Calculated properties

A (011) slab of orthorhombic Sr2P2O7 (strontium pyrophosphate) (space group Pnma, orthorhombic) (Sr-terminated, with O beneath, from the bulk band edges) was studied in r2SCAN, where its E_vac − E_CBM equals -0.49 eV. a tetragonal AgMg2InTe4(101) slab (space group I-42m, tetragonal) (terminated by a half-occupied layer of Ag, with Te beneath, from the bulk band edges) was studied in HSE06, where its E_vac − E_CBM equals 3.82 eV. A (331) slab of cubic FeN (iron mononitride) (space group F-43m, cubic) (N-terminated, with Fe beneath, from the bulk band edges) was studied in r2SCAN, where its E_vac − E_CBM equals 5.02 eV. a tetragonal Ba3Sc2O6(103) slab (space group I4/mmm, tetragonal) (Ba-terminated, with 2 O beneath, from the bulk band edges) was studied in HSE06, where its E_vac − E_CBM equals 0.48 eV.